Calculated properties

| Crystal | Symmetry | Method | Result |
|---|---|---|---|
| BaNiScS3 | P-1 | r2SCAN | principal EFG component Vzz at the Ba site -8.05 ×10²¹ V/m²; Ba quadrupolar asymmetry parameter ηQ 0.15; Ba NQCC (absolute value) 45.9 MHz; highest ν_NQR(Ba) 23.0 MHz; principal EFG component Vzz at the Ni site 5.28 ×10²¹ V/m²; Ni quadrupolar asymmetry parameter ηQ 0.34 |
| YbOsO3 | Cmcm | r2SCAN | density of states at the Fermi level 1.01 per eV per atom |
| orthorhombic In2ZnPt3Zr3 | Amm2 | r2SCAN | real permittivity ε′ at 633 nm 8.2; imaginary part of the dielectric constant at a wavelength of 633 nm 29 |
| tetragonal Tc2LaSi2B | P4/mmm | r2SCAN | worst-axis ρ0λ 55.7 ×10⁻¹⁶ Ω m² |
| monoclinic C15H18F2O4 | P21 | HSE06 | computed minimum direct energy gap 5.67 eV; computed band gap in the presence of spin-orbit coupling 5.64 eV |
| tetragonal InPd6Y | P4/mmm | r2SCAN | ħω_p (intraband, unscreened) 3.90 eV; unscreened plasma energy (minimum over polarisation directions) 3.70 eV; energy of the lowest-lying plasmon 9.39 eV; solar absorptance αs (opaque) 43 %; luminous transmittance of a 10 nm thick film 17 %; spectral width of the hyperbolic regime 0.00 eV |
| monoclinic AlCu2Sr2 | C2/c | r2SCAN | principal EFG component Vzz at the Sr site 3.34 ×10²¹ V/m²; Sr quadrupolar asymmetry parameter ηQ 0.96; Sr NQCC (absolute value) 24.7 MHz; highest ν_NQR(Sr) 3.78 MHz; principal EFG component Vzz at the Cu site 4.66 ×10²¹ V/m²; Cu quadrupolar asymmetry parameter ηQ 0.24 |
| tetragonal sodium tetrasulfide | I-42d | r2SCAN | splitting of the top two valence bands 0.00 eV |
| monoclinic NiCr3As4 | P2/m | r2SCAN | As 4p electron count per atom (filled states) 3.8; DOS-weighted average of E − EF over occupied As 4p states -3.56 eV |
| triclinic Cu3OF5 | P-1 | r2SCAN | splitting between the top valence band and the next same-spin band 0.00 eV |
| orthorhombic CrPdAgO4 | Imma | r2SCAN+U | 11 component of the elastic stiffness tensor in Voigt notation 204 GPa; 12 component of the elastic stiffness tensor in Voigt notation 127 GPa; 13 component of the elastic stiffness tensor in Voigt notation 131 GPa; 22 component of the elastic stiffness tensor in Voigt notation 255 GPa; 23 component of the elastic stiffness tensor in Voigt notation 159 GPa; 33 component of the elastic stiffness tensor in Voigt notation 200 GPa |
| La2NiAs2 | P63/mmc | r2SCAN | volume per atom 24.1 Å³ per atom |